Computed values

compound	space group	theory	result	experiment
PdAuBi4	I4/mcm	r2SCAN+rVV10	Fermi-level density of states 0.44 per eV per atom	-
Mg4Ag5	P63/mcm	r²SCAN	Ag 4d projected DOS at the Fermi level (states/eV per Ag atom) 0.024	-
rock-salt magnesium sulfide	Fm-3m	r²SCAN	linear pressure coefficient of E_g 27.0 meV/GPa; theoretical volume deformation potential of the band gap a_V -2.15 eV; theoretical dE_g^dir/d ln V -8.41 eV; bulk modulus under hydrostatic loading 79.7 GPa	bulk modulus = 78.9 GPa
HfPdCu	P4/nmm	r²SCAN	bare Drude plasma energy 4.25 eV; minimum principal-axis bare plasma energy ħω_p,min 3.64 eV; lowest bulk plasmon energy 11.68 eV; α_s (opaque sample) 52 %; VLT (10 nm film) 28 %; hyperbolic bandwidth 0.00 eV	-
A-site-ordered perovskite YbCu3Mn4O12	-	r2SCAN+U	reflectance at a wavelength of 450 nm 27 %; reflectance at a wavelength of 550 nm 24 %; reflectance at a wavelength of 633 nm 27 %; reflectance at a wavelength of 650 nm 27 %	-
Ti5MoZn2	I4/mmm	r²SCAN	spectral position of the reflectivity minimum 600 nm; reflectance R(λ_dip) 51 %	-
CaZnMn3Si5O15	P-1	r2SCAN+U	average Bader volume of Ca 11.7 Å^3; average Bader volume of Zn 9.9 Å^3; average Bader volume of Mn 10.3 Å^3; average Bader volume of Si 2.8 Å^3; average Bader volume of O 15.0 Å^3	-
Ba5Al6	P-6m2	r²SCAN	bulk elastic modulus 29 GPa	-